compound & symmetry & system & theory & remark & isotropic ²⁷Al hyperfine coupling a [MHz] & axial ²⁷Al hyperfine coupling b (A∥ = a + 2b) [MHz] \\
\hline
wurtzite AlN & P63mc & B on Al's site next to Zr on Al's site, charge 0, spin 1/2, about C1 symmetry, nucleus: Al with 4 N at 1.87 to 1.94 Å, 2.89 Å from the atom with the most spin & PBEsol on HSE06 geometries & the isotropic part lacks core polarization & 1.43 & 3.17 \\
corundum (Al2O3) & - & nearest-neighbor F_O–N_O pair, charge +1, spin 1/2, about C1 symmetry, nucleus: Al with 5 O at 1.87 to 1.99 Å and 1 N at 1.93 Å, 1.93 Å from the atom with the most spin & HSE06 & the isotropic part lacks core polarization & -14.5 & 2.11 \\